According to r2SCAN, Hf2TiPd4Sb4 (Pm) has a partial DOS of Hf 5d states at EF per eV and Hf atom of 0.23, a partial DOS of Ti 3d states at EF per eV and Ti atom of 0.59, a partial DOS of Pd 4d states at EF per eV and Pd atom of 0.077, a partial DOS of Sb 5s states at EF per eV and Sb atom of 0.008 and a partial DOS of Sb 5p states at EF per eV and Sb atom of 0.093.
At the r2SCAN level, tetragonal LaNb4O6 (P4/mmm, No. 123) shows an unscreened free-carrier plasma energy ħω_p of 3.26 eV, a lowest bare plasma energy over all polarisations of 2.03 eV, a lowest plasmon frequency of 13.13 eV, an opaque-surface solar absorptance α_sol of 55 %, a visible transmittance T_vis at a film thickness of 10 nm of 41 % and a width of the hyperbolic region of 0.00 eV.